Simulation summary

| Compound | System | Functional | Remark | min E_seg vs. substitutional solute in bulk NiSi₂ (E_seg < 0: segregation favored) [eV] |
|---|---|---|---|---|
| Ru in place of Ni at the Σ = 5 (210) symmetric tilt grain boundary (tilt axis [001]) in fluorite NiSi₂ | Γ = 1/1.30 atoms/nm² | r2SCAN | not checked against measurements | -0.33 |